| formula | system | method | remark | size of the quadrupole coupling C_Q of ¹¹⁵In (mean over 8 sites where that is In) [MHz] | size of the quadrupole coupling C_Q of ¹¹⁵In (lowest of 8 sites where that is In) [MHz] | size of the quadrupole coupling C_Q of ¹¹⁵In (highest of 8 sites where that is In) [MHz] | scatter (1σ) of the size of the quadrupole coupling C_Q of ¹¹⁵In (over 8 sites where that is In) [MHz] |
|---|---|---|---|---|---|---|---|
| amorphous InGaZnO4 (a-InGaZnO4) | nearest metal to an H on metal at an O vacancy holding two H (charge 0) | LAK on r2SCAN geometries | such values missed their lab check, which had only other elements; a learned potential made the glass; some sites include a lasting rearrangement of the glass | 339 | 151 | 561 | 131 |